Simulation summary

Compound; Space group; Theory; Result
CoSe; Pmmn; r2SCAN+rVV10; ρλ along the worst axis 79.1 ×10⁻¹⁶ Ω m²
Ca2Ni12P7; P-6; r²SCAN; ρλ along the worst axis 28.0 ×10⁻¹⁶ Ω m²
Ba2Au3Sn5; C2/c; r²SCAN; ρλ along the worst axis 44.9 ×10⁻¹⁶ Ω m²
BaAg9Zn3; C2/m; r²SCAN; ρλ along the worst axis 15.8 ×10⁻¹⁶ Ω m²
CaGaAl; Pnma; r²SCAN; ρλ along the worst axis 56.4 ×10⁻¹⁶ Ω m²
CrIr5; Cmmm; r²SCAN; "ρλ along the worst axis 7.69 ×10⁻¹⁶ Ω m²; degree of transport spin polarisation 40 %"
SrEuTe2; R-3m; r2SCAN+rVV10; "ρλ along the worst axis 884 ×10⁻¹⁶ Ω m²; degree of transport spin polarisation 100 %"
Y2RuB6; Pbam; r²SCAN; ρλ along the worst axis 117 ×10⁻¹⁶ Ω m²
Sc2Fe3Al; P63/mmc; r²SCAN; ρλ along the worst axis 38.4 ×10⁻¹⁶ Ω m²
La6GeSb2S3; C2/m; r2SCAN+rVV10; ρλ along the worst axis 29.3 ×10⁻¹⁶ Ω m²
Sc4AgInAl2; R-3m; r²SCAN; ρλ along the worst axis 20.4 ×10⁻¹⁶ Ω m²
YMgCu10; Pmmm; r²SCAN; ρλ along the worst axis 15.0 ×10⁻¹⁶ Ω m²